DFT results

With r²SCAN+rVV10, we obtain for the (110) C15 KBi2 surface a work function of 3.41 eV.
Calculations on the (111) Pt2NiGe surface (Fmmm) (no spin) with r2SCAN meta-GGA yield a work function of 5.08 eV.
Calculations on the (111) TiZn2Ga surface (P4/mmm) with r2SCAN meta-GGA yield a work function of 4.36 eV.
With r²SCAN+rVV10, we obtain for the (221) surface of VCuAl2 (P4/mmm) a work function of 4.23 eV.